Relaxed structures from a DFT study of atomic H adsorbed on Ni/Si-terminated NiSi(111) precovered with 1.9 (EtCp) per nm²

They can include metastable forms and reference structures, such as a clean host or a free molecule. Learned potentials proposed many of the starting structures, and made any amorphous part.

A slab (C21H28Ni56Si64), relaxed in rev-vdW-DF2 with the first 68 atoms held:
169
Lattice="12.7812 0 0 -2.3901 12.0786 0 0 0 27.5" pbc="T T F"
Si 12.391 1.375 6
Si 5.402 4.395 6
Si 11.195 7.415 6
Si 4.207 10.434 6
Ni 7.761 0.351 6.214
Ni 0.773 3.371 6.214
Ni 6.566 6.391 6.214
Ni -0.422 9.41 6.214
Si 2.795 2.331 6.349
Si 8.588 5.351 6.349
Si 1.6 8.37 6.349
Si 7.393 11.39 6.349
Si 8.068 2.721 6.425
Si 1.08 5.741 6.425
Si 6.873 8.76 6.425
Si -0.115 11.78 6.425
Ni 10.09 1.681 6.56
Ni 3.102 4.701 6.56
Ni 8.895 7.721 6.56
Ni 1.907 10.74 6.56
Si 5.46 0.657 6.774
Si 11.253 3.677 6.774
Si 4.265 6.697 6.774
Si 10.058 9.716 6.774
Ni 4.741 2.824 7.511
Ni 10.534 5.844 7.511
Ni 3.546 8.863 7.511
Ni 9.339 11.883 7.511
Ni 1.213 1.257 7.78
Ni 7.007 4.277 7.78
Ni 0.018 7.296 7.78
Ni 5.811 10.316 7.78
Si 7.483 0.404 8.517
Si 0.494 3.424 8.517
Si 6.288 6.443 8.517
Si -0.701 9.463 8.517
Ni 8.646 2.4 8.731
Ni 1.658 5.42 8.731
Ni 7.451 8.439 8.731
Ni 0.463 11.459 8.731
Si 10.668 1.36 8.866
Si 3.16 1.75 8.942
Si 3.68 4.379 8.866
Si 8.953 4.77 8.942
Si 9.473 7.399 8.866
Si 1.965 7.789 8.942
Si 2.485 10.419 8.866
Si 7.758 10.809 8.942
Ni 5.182 0.71 9.077
Ni 10.975 3.73 9.077
Ni 3.987 6.749 9.077
Ni 9.78 9.769 9.077
Si 6.345 2.706 9.291
Si -0.643 5.725 9.291
Si 5.15 8.745 9.291
Si -1.838 11.765 9.291
Ni -0.167 1.853 10.028
Ni 5.627 4.873 10.028
Ni -1.362 7.892 10.028
Ni 4.432 10.912 10.028
Ni 9.087 0.286 10.296
Ni 2.099 3.305 10.296
Ni 7.892 6.325 10.296
Ni 0.903 9.345 10.296
Si 8.368 2.453 11.033
Si 1.38 5.472 11.033
Si 7.173 8.492 11.033
Si 0.185 11.512 11.033
Ni 9.536 4.464 11.245
Ni 3.736 1.454 11.265
Ni 2.538 7.491 11.284
Ni 8.345 10.504 11.274
Si 5.726 0.363 11.42
Si 11.03 0.793 11.423
Si 11.537 3.403 11.411
Si 4.05 3.789 11.447
Si 4.53 6.401 11.422
Si 10.362 9.415 11.432
Si 2.861 9.825 11.434
Si 9.849 6.801 11.502
Ni 6.079 2.722 11.572
Ni -0.904 5.755 11.603
Ni 4.889 8.751 11.566
Ni -2.125 11.779 11.564
Si 7.271 4.73 11.727
Si 6.058 10.771 11.727
Si 1.464 1.695 11.783
Si 0.25 7.769 11.752
Ni 7.622 0.881 12.597
Ni 0.663 3.875 12.606
Ni 6.441 6.913 12.591
Ni -0.487 9.944 12.58
Ni 9.918 2.336 12.805
Ni 2.93 5.328 12.818
Ni 8.746 8.381 12.827
Ni 1.761 11.349 12.806
Ni 11.467 0.376 13.619
Si 9.205 4.41 13.646
Ni 3.407 9.381 13.625
Si 7.939 10.414 13.648
Si 3.409 1.323 13.663
Ni 4.582 3.36 13.651
Ni 10.397 6.454 13.735
Si 2.171 7.374 13.68
Ni 6.867 4.692 13.862
Ni -0.139 7.747 13.911
Ni 5.651 10.727 13.87
Si -1.748 11.37 13.942
Ni 1.072 1.538 13.957
Si 6.737 2.489 14.021
Si 11.843 2.666 13.976
Si -0.167 5.537 14.049
Si 4.826 5.67 14.044
Si 5.565 8.521 14.013
Si 10.68 8.851 14.032
Si 3.617 11.698 14.047
Si 9.266 0.655 14.228
Si 2.348 3.604 14.219
Si 8.125 6.67 14.218
Si 1.179 9.651 14.265
C 7.075 1.64 15.741
C 0.157 4.617 15.739
C 5.925 7.68 15.73
H 0.946 9.998 15.717
C 6.177 0.376 15.842
C 12.011 3.37 15.778
C 4.997 6.439 15.838
C 8.521 1.108 15.966
C 1.59 4.043 15.951
C 7.36 7.12 15.95
H 11.034 3.567 16.247
H 5.186 0.576 16.279
H 4.011 6.671 16.272
H 9.165 1.839 16.482
C 0.064 2.319 16.458
H 6.818 2.362 16.538
H 8.801 4.524 16.478
H 2.249 4.719 16.521
H 8.018 7.836 16.469
H 5.688 8.409 16.526
H 3.357 1.98 16.587
C 1.361 2.701 16.6
H -0.091 5.315 16.559
C 5.828 5.455 16.607
H 7.835 10.946 16.605
C 4.636 11.485 16.611
C 7.131 5.822 16.689
C 5.926 11.888 16.709
H 12.439 1.36 16.784
H -0.507 12.002 16.82
H 5.426 4.516 16.998
H 4.25 10.538 16.995
C 2.48 1.967 17.267
C 8.249 5.032 17.298
H 9.776 6.586 17.448
C 7.058 11.164 17.366
C 2.164 0.537 17.691
H 6.703 10.19 17.743
H 7.825 4.229 17.925
H 2.799 2.567 18.141
C 9.253 5.867 18.098
H 3.039 0.067 18.165
H 10.487 0.847 18.152
H 1.333 0.506 18.412
C 7.704 11.961 18.508
H 10.015 5.22 18.556
H 8.755 6.431 18.902
H 8.543 11.401 18.947
H 9.364 0.091 19.305

A slab (C21H28Ni56Si64), relaxed in rev-vdW-DF2 with the first 68 atoms held:
169
Lattice="12.7812 0 0 -2.3901 12.0786 0 0 0 27.5" pbc="T T F"
Si 12.391 1.375 6
Si 5.402 4.395 6
Si 11.195 7.415 6
Si 4.207 10.434 6
Ni 7.761 0.351 6.214
Ni 0.773 3.371 6.214
Ni 6.566 6.391 6.214
Ni -0.422 9.41 6.214
Si 2.795 2.331 6.349
Si 8.588 5.351 6.349
Si 1.6 8.37 6.349
Si 7.393 11.39 6.349
Si 8.068 2.721 6.425
Si 1.08 5.741 6.425
Si 6.873 8.76 6.425
Si -0.115 11.78 6.425
Ni 10.09 1.681 6.56
Ni 3.102 4.701 6.56
Ni 8.895 7.721 6.56
Ni 1.907 10.74 6.56
Si 5.46 0.657 6.774
Si 11.253 3.677 6.774
Si 4.265 6.697 6.774
Si 10.058 9.716 6.774
Ni 4.741 2.824 7.511
Ni 10.534 5.844 7.511
Ni 3.546 8.863 7.511
Ni 9.339 11.883 7.511
Ni 1.213 1.257 7.78
Ni 7.007 4.277 7.78
Ni 0.018 7.296 7.78
Ni 5.811 10.316 7.78
Si 7.483 0.404 8.517
Si 0.494 3.424 8.517
Si 6.288 6.443 8.517
Si -0.701 9.463 8.517
Ni 8.646 2.4 8.731
Ni 1.658 5.42 8.731
Ni 7.451 8.439 8.731
Ni 0.463 11.459 8.731
Si 10.668 1.36 8.866
Si 3.16 1.75 8.942
Si 3.68 4.379 8.866
Si 8.953 4.77 8.942
Si 9.473 7.399 8.866
Si 1.965 7.789 8.942
Si 2.485 10.419 8.866
Si 7.758 10.809 8.942
Ni 5.182 0.71 9.077
Ni 10.975 3.73 9.077
Ni 3.987 6.749 9.077
Ni 9.78 9.769 9.077
Si 6.345 2.706 9.291
Si -0.643 5.725 9.291
Si 5.15 8.745 9.291
Si -1.838 11.765 9.291
Ni -0.167 1.853 10.028
Ni 5.627 4.873 10.028
Ni -1.362 7.892 10.028
Ni 4.432 10.912 10.028
Ni 9.087 0.286 10.296
Ni 2.099 3.305 10.296
Ni 7.892 6.325 10.296
Ni 0.903 9.345 10.296
Si 8.368 2.453 11.033
Si 1.38 5.472 11.033
Si 7.173 8.492 11.033
Si 0.185 11.512 11.033
Ni 3.742 1.444 11.245
Ni 9.526 4.471 11.284
Ni 2.551 7.485 11.274
Ni 8.335 10.513 11.264
Si 5.743 0.383 11.412
Si 11.038 0.769 11.447
Si 11.518 3.382 11.422
Si 4.569 6.395 11.432
Si 9.849 6.805 11.434
Si 10.324 9.422 11.42
Si 2.847 9.852 11.423
Si 4.056 3.782 11.503
Ni 6.084 2.735 11.603
Ni -0.904 5.732 11.566
Ni 4.863 8.76 11.564
Ni -2.105 11.781 11.572
Si 1.477 1.711 11.728
Si 0.265 7.752 11.727
Si 7.238 4.75 11.752
Si 6.062 10.755 11.782
Ni 7.651 0.855 12.606
Ni 0.647 3.894 12.591
Ni 6.501 6.925 12.58
Ni -0.562 9.94 12.597
Ni 9.917 2.308 12.817
Ni 2.952 5.362 12.828
Ni 8.749 8.33 12.806
Ni 1.734 11.396 12.806
Si 3.411 1.39 13.646
Ni 10.395 6.361 13.625
Si 2.145 7.394 13.649
Ni 3.284 9.435 13.62
Ni 11.569 0.341 13.651
Ni 4.603 3.435 13.735
Si 9.158 4.354 13.68
Si 8.006 10.382 13.663
Ni 1.075 1.674 13.863
Ni 6.848 4.728 13.911
Ni -0.143 7.708 13.87
Si 5.239 8.35 13.943
Si 6.821 2.518 14.048
Si 11.813 2.65 14.043
Si -0.229 5.502 14.012
Si 4.887 5.831 14.033
Si 10.604 8.678 14.048
Ni 5.67 10.597 13.955
Si -1.447 11.548 14.02
Si 3.659 11.725 13.977
Si 9.335 0.584 14.219
Si 2.332 3.651 14.22
Si 1.081 9.714 14.229
Si 8.167 6.632 14.265
C 7.144 1.599 15.738
C 0.129 4.661 15.729
H 7.934 6.98 15.717
C -1.111 10.7 15.741
C 6.217 0.352 15.779
C 11.982 3.42 15.835
C 10.772 9.437 15.842
C 8.577 1.025 15.951
C 1.564 4.101 15.952
C 0.335 10.169 15.967
H 5.239 0.551 16.246
H 10.996 3.652 16.268
H 9.781 9.638 16.277
H 3.047 1.561 16.494
H 9.236 1.701 16.52
H 2.221 4.817 16.472
H -0.109 5.39 16.525
H 0.978 10.902 16.482
H -1.369 11.424 16.536
C 4.66 11.381 16.463
H 6.896 2.298 16.559
C 0.031 2.435 16.605
H 2.04 7.932 16.614
C -1.16 8.469 16.614
H 7.951 11.037 16.59
C 5.957 11.763 16.604
C 1.333 2.803 16.69
C 0.13 8.872 16.712
H 6.474 8.985 16.833
H 4.253 10.423 16.79
H 12.409 1.496 16.995
H 11.235 7.523 17
C 2.448 2.018 17.31
C 7.075 11.029 17.271
C 1.26 8.15 17.373
H 3.916 3.613 17.588
C 6.757 9.601 17.701
H 0.906 7.177 17.751
H 2.023 1.181 17.888
H 7.398 11.632 18.143
C 3.393 2.85 18.184
H 7.631 9.131 18.175
H 2.296 9.915 18.158
H 5.927 9.575 18.424
C 1.903 8.951 18.515
H 4.158 2.207 18.644
H 2.845 3.36 18.991
H 2.741 8.392 18.957
H 1.171 9.16 19.309

A slab (C21H28Ni56Si64), relaxed in rev-vdW-DF2 with the first 68 atoms held:
169
Lattice="12.7812 0 0 -2.3901 12.0786 0 0 0 27.5" pbc="T T F"
Si 12.391 1.375 6
Si 5.402 4.395 6
Si 11.195 7.415 6
Si 4.207 10.434 6
Ni 7.761 0.351 6.214
Ni 0.773 3.371 6.214
Ni 6.566 6.391 6.214
Ni -0.422 9.41 6.214
Si 2.795 2.331 6.349
Si 8.588 5.351 6.349
Si 1.6 8.37 6.349
Si 7.393 11.39 6.349
Si 8.068 2.721 6.425
Si 1.08 5.741 6.425
Si 6.873 8.76 6.425
Si -0.115 11.78 6.425
Ni 10.09 1.681 6.56
Ni 3.102 4.701 6.56
Ni 8.895 7.721 6.56
Ni 1.907 10.74 6.56
Si 5.46 0.657 6.774
Si 11.253 3.677 6.774
Si 4.265 6.697 6.774
Si 10.058 9.716 6.774
Ni 4.741 2.824 7.511
Ni 10.534 5.844 7.511
Ni 3.546 8.863 7.511
Ni 9.339 11.883 7.511
Ni 1.213 1.257 7.78
Ni 7.007 4.277 7.78
Ni 0.018 7.296 7.78
Ni 5.811 10.316 7.78
Si 7.483 0.404 8.517
Si 0.494 3.424 8.517
Si 6.288 6.443 8.517
Si -0.701 9.463 8.517
Ni 8.646 2.4 8.731
Ni 1.658 5.42 8.731
Ni 7.451 8.439 8.731
Ni 0.463 11.459 8.731
Si 10.668 1.36 8.866
Si 3.16 1.75 8.942
Si 3.68 4.379 8.866
Si 8.953 4.77 8.942
Si 9.473 7.399 8.866
Si 1.965 7.789 8.942
Si 2.485 10.419 8.866
Si 7.758 10.809 8.942
Ni 5.182 0.71 9.077
Ni 10.975 3.73 9.077
Ni 3.987 6.749 9.077
Ni 9.78 9.769 9.077
Si 6.345 2.706 9.291
Si -0.643 5.725 9.291
Si 5.15 8.745 9.291
Si -1.838 11.765 9.291
Ni -0.167 1.853 10.028
Ni 5.627 4.873 10.028
Ni -1.362 7.892 10.028
Ni 4.432 10.912 10.028
Ni 9.087 0.286 10.296
Ni 2.099 3.305 10.296
Ni 7.892 6.325 10.296
Ni 0.903 9.345 10.296
Si 8.368 2.453 11.033
Si 1.38 5.472 11.033
Si 7.173 8.492 11.033
Si 0.185 11.512 11.033
Ni 3.743 1.444 11.245
Ni 9.526 4.471 11.284
Ni 2.552 7.485 11.274
Ni 8.335 10.513 11.265
Si 5.744 0.383 11.411
Si 11.038 0.769 11.447
Si 11.519 3.381 11.421
Si 4.569 6.395 11.432
Si 9.849 6.805 11.434
Si 10.324 9.422 11.42
Si 2.847 9.852 11.422
Si 4.056 3.782 11.502
Ni 6.084 2.735 11.603
Ni -0.904 5.731 11.566
Ni 4.864 8.76 11.564
Ni -2.104 11.781 11.572
Si 1.478 1.711 11.727
Si 0.265 7.751 11.727
Si 7.238 4.75 11.752
Si 6.062 10.754 11.783
Ni 7.652 0.855 12.606
Ni 0.647 3.893 12.591
Ni 6.502 6.924 12.58
Ni -0.561 9.94 12.597
Ni 9.918 2.308 12.817
Ni 2.953 5.362 12.827
Ni 8.749 8.33 12.806
Ni 1.734 11.395 12.805
Si 3.412 1.39 13.646
Ni 10.395 6.361 13.625
Si 2.146 7.394 13.648
Ni 3.285 9.435 13.619
Ni 11.57 0.34 13.651
Ni 4.604 3.435 13.735
Si 9.159 4.354 13.68
Si 8.007 10.382 13.663
Ni 1.075 1.673 13.862
Ni 6.849 4.727 13.911
Ni -0.142 7.707 13.87
Si 5.24 8.351 13.941
Si 6.821 2.517 14.049
Si 11.814 2.65 14.044
Si -0.228 5.501 14.013
Si 4.887 5.831 14.033
Si 10.605 8.678 14.047
Ni 5.67 10.597 13.958
Si -1.446 11.548 14.021
Si 3.66 11.726 13.975
Si 9.336 0.586 14.219
Si 2.332 3.65 14.218
Si 1.083 9.714 14.228
Si 8.168 6.632 14.265
C 7.145 1.597 15.739
C 0.132 4.659 15.73
H 7.934 6.979 15.717
C -1.108 10.698 15.742
C 6.218 0.35 15.778
C 11.985 3.419 15.838
C 10.775 9.435 15.842
C 8.579 1.024 15.951
C 1.567 4.099 15.95
C 0.338 10.167 15.966
H 5.241 0.546 16.248
H 10.999 3.651 16.271
H 9.785 9.634 16.279
H 3.015 1.512 16.475
H 9.238 1.699 16.522
H 2.225 4.815 16.47
H -0.105 5.389 16.526
H 0.982 10.898 16.482
H -1.365 11.421 16.538
C 4.664 11.376 16.455
H 6.897 2.295 16.56
C 0.035 2.434 16.606
H 2.04 7.92 16.6
C -1.156 8.464 16.61
H 7.956 11.038 16.585
C 5.961 11.759 16.598
C 1.338 2.801 16.687
C 0.134 8.867 16.707
H 6.481 8.982 16.818
H 4.257 10.417 16.78
H 12.414 1.495 16.996
H 11.239 7.517 16.994
C 2.455 2.01 17.296
C 7.079 11.025 17.264
C 1.266 8.142 17.363
H 3.974 3.571 17.469
H 0.91 7.17 17.744
C 6.763 9.594 17.689
H 2.032 1.201 17.913
C 3.45 2.844 18.109
H 2.312 9.903 18.141
H 7.399 11.625 18.139
H 7.638 9.124 18.161
H 5.933 9.564 18.411
C 1.919 8.94 18.501
H 4.213 2.197 18.567
H 2.945 3.398 18.915
H 2.758 8.379 18.937
H 1.193 9.152 19.3

A slab (C21H27Ni56Si64), relaxed in rev-vdW-DF2 with the first 68 atoms held:
168
Lattice="12.7812 0 0 -2.3901 12.0786 0 0 0 27.5" pbc="T T F"
Si 12.391 1.375 6
Si 5.402 4.395 6
Si 11.195 7.415 6
Si 4.207 10.434 6
Ni 7.761 0.351 6.214
Ni 0.773 3.371 6.214
Ni 6.566 6.391 6.214
Ni -0.422 9.41 6.214
Si 2.795 2.331 6.349
Si 8.588 5.351 6.349
Si 1.6 8.37 6.349
Si 7.393 11.39 6.349
Si 8.068 2.721 6.425
Si 1.08 5.741 6.425
Si 6.873 8.76 6.425
Si -0.115 11.78 6.425
Ni 10.09 1.681 6.56
Ni 3.102 4.701 6.56
Ni 8.895 7.721 6.56
Ni 1.907 10.74 6.56
Si 5.46 0.657 6.774
Si 11.253 3.677 6.774
Si 4.265 6.697 6.774
Si 10.058 9.716 6.774
Ni 4.741 2.824 7.511
Ni 10.534 5.844 7.511
Ni 3.546 8.863 7.511
Ni 9.339 11.883 7.511
Ni 1.213 1.257 7.78
Ni 7.007 4.277 7.78
Ni 0.018 7.296 7.78
Ni 5.811 10.316 7.78
Si 7.483 0.404 8.517
Si 0.494 3.424 8.517
Si 6.288 6.443 8.517
Si -0.701 9.463 8.517
Ni 8.646 2.4 8.731
Ni 1.658 5.42 8.731
Ni 7.451 8.439 8.731
Ni 0.463 11.459 8.731
Si 10.668 1.36 8.866
Si 3.16 1.75 8.942
Si 3.68 4.379 8.866
Si 8.953 4.77 8.942
Si 9.473 7.399 8.866
Si 1.965 7.789 8.942
Si 2.485 10.419 8.866
Si 7.758 10.809 8.942
Ni 5.182 0.71 9.077
Ni 10.975 3.73 9.077
Ni 3.987 6.749 9.077
Ni 9.78 9.769 9.077
Si 6.345 2.706 9.291
Si -0.643 5.725 9.291
Si 5.15 8.745 9.291
Si -1.838 11.765 9.291
Ni -0.167 1.853 10.028
Ni 5.627 4.873 10.028
Ni -1.362 7.892 10.028
Ni 4.432 10.912 10.028
Ni 9.087 0.286 10.296
Ni 2.099 3.305 10.296
Ni 7.892 6.325 10.296
Ni 0.903 9.345 10.296
Si 8.368 2.453 11.033
Si 1.38 5.472 11.033
Si 7.173 8.492 11.033
Si 0.185 11.512 11.033
Ni 9.537 4.464 11.244
Ni 2.539 7.465 11.236
Ni 3.735 1.454 11.264
Ni 8.344 10.505 11.272
Si 5.718 0.357 11.42
Si 11.027 0.797 11.414
Si 11.542 3.409 11.406
Si 4.056 3.785 11.439
Si 4.542 6.405 11.411
Si 10.354 9.414 11.417
Si 9.851 6.799 11.505
Si 2.848 9.81 11.471
Ni 6.081 2.719 11.572
Ni -0.9 5.758 11.603
Ni 4.886 8.754 11.566
Ni -2.133 11.781 11.553
Si 7.272 4.73 11.728
Si 6.059 10.769 11.726
Si 1.462 1.696 11.8
Si 0.252 7.777 11.777
Ni -0.489 9.943 12.539
Ni 7.618 0.882 12.599
Ni 0.667 3.885 12.612
Ni 6.445 6.918 12.596
Ni 9.918 2.336 12.801
Ni 2.945 5.326 12.801
Ni 8.754 8.383 12.83
Ni 1.755 11.346 12.848
Ni 11.466 0.378 13.606
Ni 4.596 3.371 13.647
Si 9.216 4.415 13.645
Si 2.217 7.353 13.643
Si 7.939 10.414 13.649
Si 3.422 1.342 13.661
Ni 10.41 6.466 13.742
Ni 3.422 9.397 13.679
Ni 6.878 4.699 13.865
Ni 5.654 10.73 13.87
Si -1.76 11.365 13.914
Ni 1.081 1.542 13.992
Si 6.747 2.497 14.025
Si 11.846 2.672 13.954
Si 4.837 5.682 14.037
Ni -0.114 7.767 13.96
Si 5.58 8.525 14.025
Si 10.692 8.861 14.033
Si -0.168 5.546 14.072
Si 3.633 11.729 14.053
Si 9.269 0.656 14.225
Si 2.364 3.62 14.209
Si 8.135 6.673 14.219
Si 1.203 9.58 14.228
C 7.095 1.657 15.748
C 0.168 4.593 15.748
C 5.94 7.679 15.738
C 12.03 3.339 15.761
C 5.01 6.439 15.837
C 6.194 0.398 15.853
C 1.607 4.027 15.945
C 8.539 1.118 15.967
C 7.375 7.117 15.954
H 5.202 0.6 16.285
H 11.064 3.507 16.264
H 4.026 6.668 16.276
C 0.104 2.258 16.37
H 9.19 1.849 16.474
H 6.845 2.382 16.545
C 1.399 2.652 16.529
H 8.812 4.512 16.464
H 2.26 4.683 16.543
H 8.033 7.829 16.478
H 5.703 8.404 16.538
H 3.428 2.024 16.572
H -0.083 5.275 16.581
C 5.843 5.447 16.598
H 7.83 10.925 16.592
C 4.65 11.506 16.625
H -0.327 11.962 16.597
H 12.485 1.29 16.677
C 7.145 5.814 16.683
C 5.941 11.903 16.718
H 5.44 4.506 16.982
H 4.261 10.561 17.013
C 2.52 1.923 17.2
C 8.264 5.021 17.286
H 9.797 6.571 17.43
C 7.073 11.171 17.366
C 2.258 0.455 17.519
H 6.709 10.211 17.768
H 7.842 4.219 17.915
H 3.128 0.003 18.018
H 10.557 0.846 18.096
H 2.762 2.479 18.127
C 9.274 5.854 18.082
H 1.389 0.334 18.183
H 10.036 5.204 18.537
C 7.76 11.977 18.479
H 8.782 6.418 18.888
H 8.595 11.406 18.912
H 9.442 0.138 19.285
